DFT results

Compound; Symmetry; System; Theory; Remark; Ideal shear strength (first peak of the true stress) [GPa]; Engineering shear strain at the peak stress [%]; Change in the ideal shear strength from the pure host's [%]
aluminum nitride; P6_3mc; ordered C-for-Al substitution (1 per 8 Al sites), wurtzite phase, neutral Al7CN8 cell with P3m1 symmetry, sheared on the (10-10) plane in the [-12-10] direction, all other stresses relaxed to zero; RPBE; "not checked against measurements; earlier instabilities weren't tested"; 16.5; 21; -8.4